At the HSE06 + one-dimensional multiphonon theory level, a vacancy on the P sublattice in indium(III) phosphide (total spin moment of 0 μB in the +3 charge state and 1 μB in the +2 charge state) (remark: one charge is never the lowest (negative U); other routes probably dominate; such values missed their lab check badly, and real capture can be far faster) shows a direct multiphonon-emission cross section for valence-band hole capture at 300 K, q = +2 of 3.5e-19 cm², a direct multiphonon-emission cross section for valence-band hole capture at 150 K, q = +2 of 1.1e-19 cm², a direct multiphonon-emission cross section for valence-band hole capture at 450 K, q = +2 of 5.4e-19 cm², a direct multiphonon rate coefficient for hole capture at T = 300 K into the defect with initial charge q = +2 of 4.9e-12 cm³/s and an E_a(σ_p) near 300 K, q = +2 before capture of 0.03 eV.

According to HISS + one-dimensional multiphonon theory with HSE06 coupling, S on Si's site next to interstitial Cl in diamond cubic Si (Fd-3m) (net spin 0 μB at charge +1 and 1 μB at charge 0) (remark: it has rearranged away from the named sites; one vibration describes it poorly; from an extrapolated curve; such values missed their lab check badly, and real capture can be far faster) has a direct non-radiative multiphonon capture cross-section for electrons at 300 K, defect initially in charge state +1 of 9e-14 cm².

At the HISS + one-dimensional multiphonon theory with HSE06 coupling level, a vacancy on the Ge sublattice in zinc blende SiGe (ordered compound, not a random alloy, M_tot(q = -1) = 1 μB, M_tot(q = -2) = 2 μB) (remark: the same atoms are lower as another defect; the spin is unsure; a lower electronic state was found; from an extrapolated curve; other routes probably dominate; such values missed their lab check badly, and real capture can be far faster) shows a direct multiphonon-emission cross section for valence-band hole capture at 300 K, q = -2 of 1.1e-24 cm².

According to DD-r2SCAN + one-dimensional multiphonon theory with HSE06 coupling, interstitial Ti in 4H-SiC (P63mc) (net spin 3 μB at charge +1 and 2 μB at charge 0) (remark: the spin is unsure; from an extrapolated curve; such values missed their lab check badly, and real capture can be far faster) has a direct non-radiative multiphonon capture cross-section for electrons at 300 K, defect initially in charge state +1 of 6.1e-15 cm².

According to HSE06 + one-dimensional multiphonon theory, substitutional Pd on the Hf site in monoclinic hafnia (#14) (total spin moment of 0 μB in the -2 charge state and 1 μB in the -3 charge state) (remark: other routes probably dominate; such values missed their lab check badly, and real capture can be far faster) has a direct non-radiative multiphonon capture cross-section for electrons at 300 K, defect initially in charge state -2 of 1.1e-21 cm², a direct non-radiative multiphonon capture cross-section for electrons at 150 K, defect initially in charge state -2 of 9e-23 cm², a direct non-radiative multiphonon capture cross-section for electrons at 450 K, defect initially in charge state -2 of 3.4e-21 cm², a direct multiphonon electron capture coefficient at 300 K for the defect in charge state -2 of 1.1e-14 cm³/s and an apparent activation energy for thermally activated electron capture, from σ_n(T) near 300 K, capture at charge -2 of 0.08 eV.

According to DD-r2SCAN + one-dimensional multiphonon theory with HSE06 coupling, Os on Zr's site in monoclinic ZrO2 (P21/c) (net spin 1 μB at charge -1 and 0 μB at charge -2) (remark: the carrier changes its orbital on the way; such values missed their lab check badly, and real capture can be far faster) has a direct non-radiative multiphonon capture cross-section for electrons at 300 K, defect initially in charge state -1 of 1.4e-16 cm².

According to DD-r2SCAN + one-dimensional multiphonon theory with HSE06 coupling, an O interstitial in alpha-quartz silicon dioxide (total spin moment of 0 μB in the 0 charge state and 1 μB in the -1 charge state) (remark: a lower electronic state was found; one vibration describes it poorly; other routes probably dominate; such values missed their lab check badly, and real capture can be far faster) has a direct non-radiative multiphonon capture cross-section for electrons at 300 K, defect initially in charge state 0 of 4.8e-20 cm² and a direct multiphonon-emission cross section for valence-band hole capture at 300 K, q = -1 of 2e-17 cm².

According to r2SCAN + one-dimensional multiphonon theory with HSE06 coupling, substitutional P on the N site in beta-silicon nitride (at the N site with 3 Si neighbors (average distance 1.74 Å), spin moment 1 μB in the -1 charge state and 0 μB in the -2 charge state, with the -2 charge state in a metastable structure) (remark: one charge is never the lowest (negative U); such values missed their lab check badly, and real capture can be far faster) has a direct non-radiative multiphonon capture cross-section for electrons at 300 K, defect initially in charge state -1 of 1.1e-20 cm².